Simulation summary

Pd3Zn (P-6m2), on the lattice of Cu3Zn; DFT (PBEsol); ab-plane ρ × λ: 5.309 10⁻¹⁶ Ω m²; (ρλ)_c: 11.85 10⁻¹⁶ Ω m²
MgPtSc (#107); DFT (PBEsol) (remark: without LO-TO splitting); highest phonon wavenumber at q = 0 (without LO–TO splitting): 334 cm⁻¹
CuPdV<sub>2</sub> (#123), lattice parameters set to V<sub>2</sub>NiCu values; DFT (PBEsol); ab-plane ρ × λ: 4.975 10⁻¹⁶ Ω m²; (ρλ)_c: 10.06 10⁻¹⁶ Ω m²
C<sub>3</sub>V<sub>2</sub>Zr<sub>4</sub> (#157); HSE06 hybrid DFT; lowest optical phonon frequency at Γ (imaginary shown as negative): 98.52 cm⁻¹
Nb<sub>3</sub>Ru (#225); r2SCAN meta-GGA; formation enthalpy: -0.24 eV per atom
ordered Sn<sub>0.6</sub>Si<sub>0.3</sub>Ge<sub>0.1</sub> (#160), at 4.5 gigapascals; PET-OMAD-S (machine-learned potential) (remark: without LO-TO splitting); highest phonon wavenumber at q = 0 (without LO–TO splitting): 382 cm⁻¹
Ba2HfO4 (I4/mmm); RS-DDH; calculated minimum direct band gap: 5.806 eV
Mo2In3Sb (Fmm2); PET-OMat-S (machine-learned potential); mean atomic volume: 21.6 Å³/atom